First-principles data

We ran r2SCAN on magnesium rhodium antimonide (MgRhSb) (F-43m) and found that its colour CIELAB (L*) is 74, its colour CIELAB (a*) is -1, its colour CIELAB (b*) is -5 and its colour CIELAB (C*) is 5.
When EuThPd2 intermetallic (P2_1/m) is calculated with r2SCAN, the field gradient Vzz (Eu) is 2.88 ×10²¹ V/m², the field gradient's asymmetry (Eu) is 0.55, the quadrupole coupling size (Eu) is 62.8 MHz, the highest NQR line (Eu) is 17.9 MHz, the field gradient Vzz (Th) is -10.0 ×10²¹ V/m² and the field gradient's asymmetry (Th) is 0.61.
When Y2ZnO4 (Fd-3m) is calculated with r2SCAN, the highest NQR line (O) is 1.05 MHz.
When SrYIn2 (P4/mmm) is calculated with r2SCAN, the resistivity times mean free path along worst axis is 17.6 ×10⁻¹⁶ Ω m².
We ran HSE06 on thallium protactinium selenide (Tl3PaSe4) (Cmmm) and found that its calculated least direct gap is 1.33 eV, its calculated band gap with spin-orbit coupling is 0.68 eV and its calculated least direct gap with spin-orbit coupling is 1.03 eV.
We ran r2SCAN on K10SrSn12 intermetallic (I-43m) and found that its energy of formation is -0.42 eV/atom.
When Na2Sn3Cl8 (C2/m) is calculated with r²SCAN+rVV10 shifted to the HSE06 gap, the refractive index at 589 nm (along b) is 2.06, the refractive index at 589 nm (at 15° from a) is 2.06 and the refractive index at 589 nm (at 17° from c) is 2.07.
When CaYGa3O7 (Cmm2) is calculated with r2SCAN, the nearest neighbours (Ga–O) is 1.79 Å, the nearest neighbours (Y–O) is 2.31 Å and the nearest neighbours (Ca–O) is 2.40 Å.